DFT results

| formula | space group | theory | remark | result |
|---|---|---|---|---|
| Ag$_{5}$ScSi | No. 123 | MACE-MPA-0 (machine-learned potential) | - | G$_{H}$ 21.71 GPa; isotropic Young's modulus in the Voigt–Reuss–Hill (VRH) scheme 59.43 GPa; stiffness matrix element C11 99.86 GPa; stiffness matrix element C12 57.96 GPa; stiffness matrix element C13 65.78 GPa; stiffness matrix element C33 100.4 GPa |
| B$_{4}$N$_{3}$P | No. 8 | PET-MAD-S 1.6+D3(BJ) (machine-learned potential) | - | G$_{H}$ 257.6 GPa; isotropic Young's modulus in the Voigt–Reuss–Hill (VRH) scheme 591.5 GPa; polycrystalline Poisson's ratio ν (Hill average) 0.148; hardness (Vickers, empirical estimate) 38.90 GPa; polycrystalline P-wave velocity 13.66 km/s; transverse elastic wave velocity in the polycrystal 8.782 km/s |
| GaCoF6 | R-3 | MACE-MPA-0 (machine-learned potential) | - | G$_{H}$ 42.24 GPa; isotropic Young's modulus in the Voigt–Reuss–Hill (VRH) scheme 95.30 GPa; stiffness matrix element C11 91.30 GPa; stiffness matrix element C12 -1.59 GPa; stiffness matrix element C13 28.82 GPa; stiffness matrix element C33 97.49 GPa |
| Ga$_{4}$In$_{3}$P$_{4}$As$_{3}$ | No. 160 | PET-OMat-S (machine-learned potential) | - | G$_{H}$ 34.29 GPa; isotropic Young's modulus in the Voigt–Reuss–Hill (VRH) scheme 86.45 GPa; stiffness matrix element C11 109.9 GPa; stiffness matrix element C12 37.04 GPa; stiffness matrix element C13 30.57 GPa; stiffness matrix element C33 125.7 GPa |
| V$_{2}$TiTaN$_{4}$ | No. 25 | MACE-MPA-0 (machine-learned potential) | - | G$_{H}$ 121.2 GPa; isotropic Young's modulus in the Voigt–Reuss–Hill (VRH) scheme 320.6 GPa; polycrystalline Poisson's ratio ν (Hill average) 0.323; polycrystalline P-wave velocity 7.440 km/s; transverse elastic wave velocity in the polycrystal 3.804 km/s; Debye temperature from elastic constants 597.2 K |
| CaYSn2 | P4/mmm | HSE06 | - | G$_{H}$ 24.85 GPa; isotropic Young's modulus in the Voigt–Reuss–Hill (VRH) scheme 64.33 GPa; stiffness matrix element C11 73.39 GPa; stiffness matrix element C12 37.90 GPa; stiffness matrix element C13 35.80 GPa; stiffness matrix element C33 110.2 GPa |
| BiTeF | No. 186 | PET-MAD-S 1.6 (machine-learned potential) | - | G$_{H}$ 9.80 GPa; isotropic Young's modulus in the Voigt–Reuss–Hill (VRH) scheme 26.08 GPa; stiffness matrix element C11 74.43 GPa; stiffness matrix element C12 27.74 GPa; stiffness matrix element C13 12.25 GPa; stiffness matrix element C33 23.02 GPa |
| cesium hexaiodotellurate (Cs$_{2}$TeI$_{6}$) | No. 225 | PBEsol | - | G$_{H}$ 6.00 GPa; isotropic Young's modulus in the Voigt–Reuss–Hill (VRH) scheme 15.37 GPa; stiffness matrix element C11 17.31 GPa; stiffness matrix element C12 8.95 GPa; stiffness matrix element C44 7.63 GPa; polycrystalline Poisson's ratio ν (Hill average) 0.282 |
| InSb$_{3}$STe$_{5}$ | No. 6 | rVV10 | - | G$_{H}$ 14.43 GPa; isotropic Young's modulus in the Voigt–Reuss–Hill (VRH) scheme 37.67 GPa; polycrystalline Poisson's ratio ν (Hill average) 0.305 |
| BiYO$_{2}$I$_{2}$ | No. 99 | MACE-MPA-0+D3(BJ) (machine-learned potential) | - | G$_{H}$ 24.13 GPa; isotropic Young's modulus in the Voigt–Reuss–Hill (VRH) scheme 59.39 GPa; stiffness matrix element C11 113.3 GPa; stiffness matrix element C12 34.01 GPa; stiffness matrix element C13 13.87 GPa; stiffness matrix element C33 36.93 GPa |
| Cu$_{3}$Ba$_{2}$P | No. 25 | PET-OMat-S (machine-learned potential) | - | G$_{H}$ 20.92 GPa; isotropic Young's modulus in the Voigt–Reuss–Hill (VRH) scheme 54.26 GPa; polycrystalline Poisson's ratio ν (Hill average) 0.297; polycrystalline P-wave velocity 3.595 km/s; transverse elastic wave velocity in the polycrystal 1.932 km/s; Debye temperature from elastic constants 221.1 K |
| ordered AlAs$_{0.875}$Sb$_{0.125}$ | No. 115 | PBEsol | - | G$_{H}$ 37.94 GPa; isotropic Young's modulus in the Voigt–Reuss–Hill (VRH) scheme 96.26 GPa; stiffness matrix element C11 127.6 GPa; stiffness matrix element C12 28.62 GPa; stiffness matrix element C13 52.13 GPa |
| Ca2Rh | I4/mmm | SevenNet-0 (machine-learned potential) | doubtful: it relaxed to a cell whose proportions differ from the given one's by over 8% | G$_{H}$ 18.96 GPa; isotropic Young's modulus in the Voigt–Reuss–Hill (VRH) scheme 48.91 GPa; stiffness matrix element C11 76.30 GPa; stiffness matrix element C12 41.10 GPa; stiffness matrix element C13 25.44 GPa; stiffness matrix element C33 40.36 GPa |
| ordered In$_{0.4}$Ga$_{0.6}$N | No. 44 | PBEsol | - | G$_{H}$ 79.01 GPa; isotropic Young's modulus in the Voigt–Reuss–Hill (VRH) scheme 203.8 GPa; polycrystalline Poisson's ratio ν (Hill average) 0.290; hardness (Vickers, empirical estimate) 11.93 GPa; polycrystalline P-wave velocity 6.382 km/s |
| Zn$_{4}$KP$_{2}$As | No. 123 | PBEsol+SOC | - | G$_{H}$ 17.88 GPa; isotropic Young's modulus in the Voigt–Reuss–Hill (VRH) scheme 46.65 GPa; stiffness matrix element C11 111.9 GPa; stiffness matrix element C12 12.93 GPa; stiffness matrix element C13 17.10 GPa |
| Ru$_{2}$ScSrGe$_{2}$ | No. 99 | PET-OMAD-S (machine-learned potential) | - | G$_{H}$ 31.87 GPa; isotropic Young's modulus in the Voigt–Reuss–Hill (VRH) scheme 81.17 GPa; stiffness matrix element C11 147.1 GPa; stiffness matrix element C12 45.94 GPa; stiffness matrix element C13 39.63 GPa; stiffness matrix element C33 56.51 GPa |